- InGaZnO₄ (amorphous, quench rate = 3 K/ps), O atom (bonded to 1 In, 1 Ga and 2 Zn; 3.78 Å from the defect) at an O vacancy holding one H (charge -1; as H on metal; the missing O was bonded to 1 In, 1 Ga and 2 Zn; nearest metals Ga at 1.7 Å, Zn at 1.9 Å, In at 2.4 Å, Zn at 2.5 Å and Ga at 3.5 Å): r2SCAN meta-GGA (remark: not checked against measurements; a learned potential made the glass; it may ionize in a larger cell; metals trap two of the electrons, and in HSE06 such forms are almost never as stable as charge +1; without the cell's charged background, about 0.2 eV higher per unit of positive charge; with the core hole its sign may differ) initial-state O 1s binding-energy shift (relative to its element's mean in the defect-free film) -0.33 eV, initial-state O 1s binding-energy shift (relative to the same atom without the defect) -0.30 eV